Computed values

HSE gives the (101) surface of Ti2Rh4Ni2B (I4/mmm) (13.2 Å film) (remark: doubtful: it includes the strain energy of another functional's geometry) a surface formation energy of 2.39 J m⁻².